First-principles data

Si(100)-(2×1), with one H on each dimer atom, etch step (*Si)2(*SiH)SiH + H(g) → (*Si)2SiH2 + *SiH (H• breaking the Si-Si dimer bond; doped with P; P in place of a subsurface Si, two bonds from the site), 1.18 nm² cell; r²SCAN+rVV10 (remark: a state is metallic, and so sensitive to the k-mesh; for very heavy doping, and the dopant's effect is uncertain by about 0.1 eV); zero-point correction to the reaction energy (from the separated reactants to the product) 0.17 eV